Calculated properties

* silicon nitride (Si3N4), nitrogen recoil atom, β-Si3N4 structure, off the threefold axes, bonded to 3 Si, 182-atom cell at 0 K, kicked about 3° off [0001], 34° from pointing at a bonded neighbour, on a line that passes 0.1 Å from the N atom 2.9 Å ahead, one trajectory after a recoil of 20.6 eV: r2SCAN molecular dynamics PKA kinetic energy at t = 2.73 fs 16.73 eV, PKA kinetic energy at t = 3.47 fs 14.50 eV, PKA kinetic energy at t = 5.14 fs 10.09 eV, PKA kinetic energy at t = 8.11 fs 8.84 eV, PKA kinetic energy at t = 12.48 fs 5.22 eV, PKA kinetic energy at t = 18.94 fs 1.66 eV